First-principles data

We ran r2SCAN on an O atom (bonded to 1 In, 1 Ga and 1 Zn; 3.06 Å from the defect) at an O vacancy holding one H (charge +1; as H on metal; the missing O was bonded to 2 In and 2 Zn; nearest metals In at 2.0 Å, Zn at 2.2 Å, In at 2.2 Å, Zn at 2.3 Å and Ga at 3.4 Å) in low-density amorphous InGaZnO4 (5.24 g/cm³) (remark: not checked against measurements; a learned potential made the glass; without the cell's charged background, about 0.2 eV higher per unit of positive charge; with the core hole its sign may differ) and found that its initial-state O 1s core-level binding energy shift relative to the O average in the defect-free film is -0.09 eV and its initial-state O 1s core-level binding energy shift relative to the same atom in the defect-free structure is -0.04 eV.